At the DFT (r2SCAN) level, Mg at the Σ7 symmetric tilt GB with (321) boundary plane and [$\bar{1}$11] rotation axis in fcc Cu (area per solute atom of 0.96 nm²) (remark: not checked against measurements) shows an E$_{seg}$^FS (substitutional site in bulk Cu → as-cleaved surface site, negative = bound) of -0.68 eV.

At the DFT (r2SCAN) level, Ni at the coincidence interface of Cu(111) with N-terminated WC-type TaN(0001) (one solute atom per 0.66 nm², matched at 4:3 surface cells, rotated by 30°, TaN strained by -0.6% and -0.6%) (remark: not checked against measurements; an idealized interface, with no sites tried inside the TaN; the fracture surfaces are metastable) shows a solute free-surface segregation energy, Cu fracture surface vs bulk Cu substitutional site (negative if favourable) of 0.03 eV.

According to DFT (r2SCAN), Cr at the coincidence interface of Cu(111) with β-Si3N4(0001) (one solute atom per 0.50 nm², matched at 9:1 surface cells, rotated by 0°, Si3N4 strained by -0.3% and -0.3%) (remark: not checked against measurements; an idealized interface, with no sites tried inside the Si3N4; the conductor would break within itself first; the fracture surfaces are metastable; includes a transfer of charge that parted faces wouldn't have) has a fracture-surface segregation energy of a solute from a substitutional site in bulk Cu to the Si$_{3}$N$_{4}$ fracture surface, negative if bound of -0.99 eV.